Simulation summary

monoclinic Cu₂CdSnTe₃Se(010) slab (Cm, No. 8), outermost layer Cu, subsurface 2 Te, from the bulk band edges by hybrid DFT (HSE06) → ionization potential 5.67 eV
Cu₂ZnGeS₃Se (I-42m, No. 121), substitutionally disordered alloy by hybrid DFT (HSE06) → band gap to the lowest conduction band at (0.5, 0.5, 0) on the Brillouin zone boundary 1.62 eV
orthorhombic-I ZrO₂(011) slab (Pbca, No. 61), outermost layer Zr, subsurface 2 O by DFT (r2SCAN) → E − E_VBM of occupied surface states 0.14 eV, direction-averaged surface stress (tensile positive) 0.4 N/m
Ba3Sb2O6 (P-1), (01-1) surface, ending in Ba over O by DFT (r2SCAN) → E_surf 0.53 J m⁻²
α-quartz SiO₂, Li hopping between interstitial positions, 1+ charge state by hybrid DFT (HSE06) (remark: this method missed its lab check) → migration energy along the [0 0 1] direction 0.15 eV
half-Heusler ScNiBi (F-43m, No. 216), Bi-site vacancy by r2SCAN with HSE06 band edges → number of unpaired electrons in the 0 charge state 1
(Ga₀.₈₉₆Al₀.₁₀₄)₂O₃ (C2/m, No. 12), substitutionally disordered alloy by DFT (r2SCAN) → formation enthalpy -2.21 eV/atom
orthorhombic ScVO₄ (Cmcm, No. 63), Si substitutional on vanadium by r2SCAN with HSE06 band edges (remark: further charges may be stable) → (0/1-) defect level above the top of the valence band 1.39 eV, (0/1-) defect level below the bottom of the conduction band 3.24 eV
rock-salt SrSe (Fm-3m, No. 225), As substitutional on Se by r2SCAN+rVV10 with HSE06 band edges → (1+/0) defect level above the top of the valence band 0.44 eV, (1+/0) defect level below the bottom of the conduction band 2.62 eV, (0/1-) defect level above the top of the valence band 1.27 eV, (0/1-) defect level below the bottom of the conduction band 1.80 eV
2H-MoTe₂(0001) slab (P6₃/mmc, No. 194), outermost layer Te, subsurface Mo by r2SCAN+rVV10 → E_surf 0.19 J m⁻²
CaTe2O5 (P21/c), Cl on O's site, site 4e at 0.48 0.61 0.09 by r2SCAN with HSE06 band edges → number of unpaired electrons in the +1 charge state 0.00, number of unpaired electrons in the 0 charge state 1, number of unpaired electrons in the -1 charge state 0.00
monoclinic SiP₂O₇(001) slab, outermost layer O, subsurface O by DFT (r2SCAN) → E − E_VBM of occupied surface states 1.50 eV, energy separation of unfilled surface states below the conduction-band bottom 0.22 eV, direction-averaged surface stress (tensile positive) 2.1 N/m
monoclinic Ca₄LaO(BO₃)₃ (Cm, No. 8), Zr substitutional on La by r2SCAN with HSE06 band edges (remark: further charges may be stable) → number of unpaired electrons in the +1 charge state 0.00, number of unpaired electrons in the 0 charge state 1
La₀.₂₅Mg₀.₇₅CoGe (P4/nmm, No. 129), substitutionally disordered alloy by DFT (r2SCAN) → mean magnitude of m_s(Co) inside atomic spheres 0.74 μB
orthorhombic BaFeN₂(010) slab (Cmce, No. 64), outermost layer Fe, subsurface 2 N by DFT (r2SCAN) → direction-averaged surface stress (tensile positive) -0.3 N/m
V₀.₁₂₅Ge₀.₈₇₅O₂ (P4₂/mnm, No. 136), substitutionally disordered alloy by r2SCAN+U → mixing energy -0.3 meV/atom, interaction parameter Ω -0.009 eV per shared site, net spin magnetic moment per atom 0.04 μ_B/atom, D_calc 6.02 g/cm^3, relative volume of mixing ΔV_mix/V_Vegard 0.0 %
zinc-blende ZnS, B hopping between interstitial positions, 3+ charge state by CCSD(T) embedded in RPA+ (remark: this method missed its lab check) → migration energy for three-dimensional diffusion 1.14 eV
rhombohedral Zr₃O(10-10) slab (R32, No. 155), outermost layer Zr₃O, subsurface Zr₃O by DFT (r2SCAN) → outward relaxation of surface O atoms relative to the slab center -0.11 Å
Y2CuGa2 (C2/m), (001) surface, ending in Y over Cu by DFT (r2SCAN) → electron work function 3.16 eV
tetragonal BaSr₄Au₂O₈ (I4/mmm, No. 139), Au antisite on the Ba site by r2SCAN with HSE06 band edges (remark: further charges may be stable) → number of unpaired electrons in the +1 charge state 0.00, number of unpaired electrons in the 0 charge state 1, number of unpaired electrons in the -1 charge state 0.00
hexagonal Pr₃NbO₄Cl₆(11-20) slab (P6₃/m, No. 176), outermost layer Cl (out of OCl), subsurface Cl, Cl, Cl (out of PrCl), Pr (out of PrCl), Pr, O (out of OCl) and OCl by DFT (r2SCAN) (remark: 4f levels left out) → E − E_VBM of occupied surface states 0.34 eV, direction-averaged surface stress (tensile positive) 0.8 N/m
Ti7SiN8 (Fm-3m), dilute Y solute by DFT (r2SCAN) (remark: it replaces Si) → solution enthalpy at the solid solubility limit -1.20 eV, volume change 12.3 Å³ per solute atom
orthorhombic PbCl₂(100) slab, outermost layer Cl, subsurface Cl and Pb, from the bulk band edges by r2SCAN+rVV10 → ionization potential 7.74 eV
monoclinic Cu₃POSe₃ (Cm, No. 8), As substitutional on Se, 2a position (1.0, 0, 0.36), optimal growth conditions for forming this defect by r2SCAN with HSE06 band edges → defect formation energy E^f for a mid-gap Fermi level 0.55 eV
shcherbinaite (V₂O₅), S substitutional on O, 4e site (0.25, 0.1, 0.49) by DD-RSH-CAM (remark: further charges may be stable) → (4+/0) defect level above the top of the valence band 2.99 eV, (4+/0) defect level below the bottom of the conduction band 1.49 eV
AlN, C substitutional on N, defect formation energy minimized over growth conditions by r2SCAN with HSE06 band edges → defect formation energy E^f for a mid-gap Fermi level 1.30 eV
monoclinic InGaZnO₄ (P2/m, No. 10), Ga-site vacancy complexed with a Sn substitutional on In, ordered mixed crystal by PBE0 (remark: v_Ga(-2) can rearrange into a lower defect; v_Ga can rearrange into a lower defect) → complex binding energy (positive means attraction) for Sn_In¹⁺ + V_Ga²⁻ ⇌ (Sn_In-V_Ga)¹⁻ 0.73 eV
orthorhombic ordered Mg₀.₇₅Hg₀.₂₅O (Cmmm, No. 65), Cl substitutional on O, 4i site at (0, 0.24, 0), in equilibrium with the host's decomposition products by r2SCAN with HSE06 band edges → defect formation energy E^f for a mid-gap Fermi level 2.77 eV
triclinic Y₄Zr₃O₁₂ (P-1, No. 2), Zr-site vacancy, 2i site at (0.15, 0.6, 0.33) by hybrid DFT (HSE06) → (4+/3+) defect level above the top of the valence band 0.89 eV, (4+/3+) defect level below the bottom of the conduction band 4.94 eV, (1+/0) defect level above the top of the valence band 1.49 eV, (1+/0) defect level below the bottom of the conduction band 4.33 eV, (0/1-) defect level above the top of the valence band 2.00 eV, (0/1-) defect level below the bottom of the conduction band 3.82 eV
InPS4 (I-4), Zn on In's site by r2SCAN with HSE06 band edges → spectral width of the emission at T = 300 K (e⁻ capture, initial q = 0) 0.49 eV
GaAs, P hopping between interstitial positions, 1- charge state by DFT (r2SCAN) → migration barrier in all three dimensions 0.88 eV
wolframite-type ScTaO₄ (P2/c, No. 13), W substitutional on Ta by DD-RSH-CAM → 300 K emission peak width (FWHM) for capture of a VBM hole by the 0 charge state 0.78 eV